Simulation summary

compound & symmetry & case & method & remark & result \\
\hline
gas-phase dissociation YMe2(OH) → YMe(OH) + CH3 & - & - & r2SCAN-D4//ωB97X-D3(BJ) & not checked against measurements & BDE at 0 K 2.51 eV \\
free-standing (112) slab of tetragonal (P42/nmc) HfO$_2$ with 8 cation layers & - & bare surfaces, 1 × 2 lateral supercell, indices for lattice parameters 3.6, 3.6 and 5.2 Å & r2SCAN+rVV10 & not checked against measurements; it may have no barrier to the lower form; only metastable & interlayer spacing between cation layers 1 and 2 (numbered from the surface, averaged over both faces) 1.574 angstrom; interlayer spacing between cation layers 2 and 3 (numbered from the surface, averaged over both faces) 1.916 angstrom; interlayer spacing between cation layers 3 and 4 (numbered from the surface, averaged over both faces) 1.739 angstrom; interlayer spacing between cation layers 4 and 5 (numbered from the surface, averaged over both faces) 1.889 angstrom \\
alpha-quartz silicon dioxide & No. 154 & pair made of an aluminum atom occupying a silicon lattice site and a carbon atom occupying a silicon lattice site (Al$_\text{Si}$–C$_\text{Si}$), charge +1, spin 1, about C1 symmetry, nucleus: O with 1 Si at 1.66 Å, with the most spin & PBEsol on HSE06 geometries & - & isotropic hyperfine parameter a for ¹⁷O -10.6 MHz; ¹⁷O dipolar hyperfine coupling T (A∥ = a$_{iso}$ + 2T) -58.2 MHz; e²qQ/h for ¹⁷O -13.3 MHz; Voronoi atomic spin population ρ 0.845 electrons \\
tungsten disulphide & - & knocked-on sulfur atom, 2H polytype, bonded to 3 W, 150-atom cell at 0 K, at r2SCAN+rVV10's lattice, kicked about 3° off the line of one of its bonds, towards that neighbour, 3° from pointing at a bonded neighbour, 47° from the c axis, on a line that passes 0.1 Å from the W atom 2.4 Å ahead, one trajectory after a recoil of 17.2 eV & r2SCAN molecular dynamics & - & potential energy increase ΔU with respect to the ideal lattice after 4.48 fs 2.44 eV; potential energy increase ΔU with respect to the ideal lattice after 5.68 fs 4.35 eV; potential energy increase ΔU with respect to the ideal lattice after 8.42 fs 10.80 eV; potential energy increase ΔU with respect to the ideal lattice after 11.9 fs 15.06 eV; potential energy increase ΔU with respect to the ideal lattice after 17.38 fs 4.01 eV; potential energy increase ΔU with respect to the ideal lattice after 26.62 fs 1.90 eV \\
AlPtHf & No. 189 & r2SCAN-relaxed structure & r2SCAN + SOC + Boltzmann transport with a constant mean free path & the same calculation in r2SCAN missed its lab check; so anisotropic that a polycrystal's value can lie far from the mean & 295 K ordinary Hall coeff. (low field, B along a, − for electrons, + for holes) 3.88 ×10⁻¹⁰ m³/C; ordinary Hall coefficient R$_0$ in the low-field limit (T = 295 K, H ∥ c, negative for electrons) 7.05 ×10⁻¹⁰ m³/C; low-field ordinary Hall constant at 295 K, averaged over field directions (positive if hole-like) 4.94 ×10⁻¹⁰ m³/C \\
1H-MoS$_2$ monolayer, free-standing, with one top-side S point vacancy and one Ru atom & - & - & r2SCAN+rVV10 & this method missed its lab check & maximum binding energy over all sites, relative to the free atom (positive = bound) 4.86 eV; E$_{TS}$ − E$_{free}$ atom for penetration through the sheet -0.66 eV; ΔE at the most stable site vs. bulk Ru 1.81 eV; formation energy of the pass-through transition state, referenced to bulk Ru 6.01 eV; ΔE at the most stable site, relative to an adatom on the defect-free sheet -2.01 eV; E$_{TS}$ for penetration vs. adatom on the pristine sheet 2.19 eV \\
the reaction CoCp(CO)2* → CoCp(CO)* + CO* on Co/Si-terminated CoSi(100) & - & - & harmonic transition-state theory on optB88-vdW//rev-vdW-DF2 & the same calculation in rev-vdW-DF2 missed its lab check on barriers & base-10 logarithm of the forward reaction rate constant in s⁻¹ at 200 °C 9.3; base-10 logarithm of the forward reaction rate constant in s⁻¹ at 300 °C 9.9; base-10 logarithm of the forward reaction rate constant in s⁻¹ at 400 °C 10.3; log10 of the backward rate constant in site⁻¹ s⁻¹ at 300 °C and unit coverages -0.5; log10 of the reaction probability per incident gas molecule at 300 °C 0.0 \\
ordered In$_{0.125}$Al$_{0.875}$N & No. 8 & carbon atom occupying a nitrogen lattice site (C$_\text{N}$), alloy with ordered site occupancy, 2a crystallographic site with 4 adjacent aluminum atoms, 1.92 Å away on average, μ$_i$ set to the energy per atom of each pure element & rev-vdW-DF2 with HSE06 band edges & not checked against measurements & defect formation energy at mid-gap 4.02 eV; ground-state defect charge for E$_F$ − E$_V$ = E$_g$/2 -1 e \\
reaction Ti(CH3)2Cp2* + H* → Ti(CH3)Cp2* + CH4* on Si-terminated C54-TiSi2(111) & - & - & harmonic transition-state theory on r2SCAN+rVV10//rev-vdW-DF2 & the same calculation in rev-vdW-DF2 missed its lab check on barriers & log10 of the forward rate constant in s⁻¹ at 200 °C, per site at unit coverages 2.4; log10 of the forward rate constant in s⁻¹ at 300 °C, per site at unit coverages 4.2; log10 of the forward rate constant in s⁻¹ at 400 °C, per site at unit coverages 5.4; log10 of the backward rate constant in site⁻¹ s⁻¹ at 300 °C and unit coverages -5.9 \\
aqueous cleavage of the Sn-O bond of Sn(CH3)(OH)2-OSn(OH)2CH3 (a cluster model of a tin-oxo resist) by OH⁻ & - & extra explicit H2O: 3, etchant: 1 mol/L, reaction type: hydrolysis & ωB97M-V/SMD//B3LYP-D4 & this method missed its lab check; rough, as its top isn't a saddle; the metal has fewer neighbors than in many solids, so may react far more easily than its film; the metal may hold too few waters; ωB97M-V's barriers on metals are below measured ones; forms with a further bridge, which can be much lower, were left out & in vacuo electronic energy contribution to the free energy of activation at 25 °C 35.4 kJ mol⁻¹; implicit solvation term in ΔG‡ (25 °C) 6.5 kJ mol⁻¹; zero-point energy contribution to the Gibbs free energy of activation at 25 °C -6.7 kJ mol⁻¹; thermal enthalpy part of the Gibbs energy barrier at 25 °C 0.4 kJ mol⁻¹; entropic barrier −TΔS‡ at 25 °C -2.1 kJ mol⁻¹ \\
indium gallium oxide (amorphous, 3 In per 1 Ga) & - & O atom (bonded to 4 In; to 3 In without the defect; 2.84 Å from the defect) at interstitial H (charge -1; as H on metal; nearest metals In at 1.8 Å, In at 2.0 Å, Ga at 3.3 Å, Ga at 3.4 Å and Ga at 3.5 Å) & HSE06 on r2SCAN geometries & such values missed their lab check; a learned potential made the glass; usually not the lowest form at this charge; includes a lasting rearrangement of the glass & nuclear quadrupole coupling constant C_Q of ¹⁷O -1.73 MHz \\
diamond cubic silicon & No. 227 & pair made of substitutional tellurium and a silicon vacancy (Te$_\text{Si}$–V$_\text{Si}$), charge -1, spin 1/2, about Cs symmetry, nucleus: Si with 3 Si at 2.36 to 2.40 Å, with the most spin, mean of 2 alike & HSE06 & the isotropic part lacks core polarization & ²⁹Si principal hyperfine coupling constant (smallest in magnitude) -324 MHz; ²⁹Si A-tensor principal component of second-largest magnitude -328 MHz; largest-magnitude principal value of the ²⁹Si hyperfine tensor -397 MHz \\
a-InGaZnO (In:Ga:Zn = 1:3:2) & - & Ga atom (bonded to 4 O; 2.73 Å from the defect) at interstitial H (charge +1; as a hydroxyl; nearest metals Ga at 2.4 Å, Ga at 2.5 Å, Ga at 2.5 Å, Ga at 2.7 Å and In at 3.2 Å) & HSE06 on r2SCAN geometries & such values missed their lab check; a learned potential made the glass & NQCC C_Q for Ga-71 19.0 MHz \\
bare (110)-oriented molybdenum surface & - & intact adsorbed GaEt3, θ = 0.89 nm⁻² & r2SCAN on r2SCAN+rVV10 geometries & at best metastable, as a reacted form is lower & work function with the adsorbate present 3.82 eV \\
otherwise H-terminated GaN(0001) with one Al atom substituted at the nearest equivalent top-layer site not bonded to the reaction site & - & reaction NH3(g) + CH3* → NH2* + CH4(g) (exchange with a surface group; the molecule's H atom bonds to the surface group's C atom, and the rest of the molecule stays on the surface) at a surface Ga atom, three out of four top-layer atoms carry H, as does an Ga next to the site, 1.05 nm² simulation cell & HSE06-D3(BJ)//r2SCAN+rVV10 & not checked against measurements; includes a rearrangement after desorption & E$_{des}$ (product) -0.13 eV \\
ZnO, layered hexagonal, buckling suppressed by constraint, In dopant on 4.17% and compensating V$_{cation}$ on 2.08% of cation sites & - & 0 GPa, Zn$_{45}$In$_2$O$_{48}$ quasirandom supercell, single configuration & r2SCAN+rVV10 & - & mean Bader charge on Zn atoms 1.31 e; mean Bader charge on In atoms 1.89 e; mean Bader charge on O atoms -1.31 e \\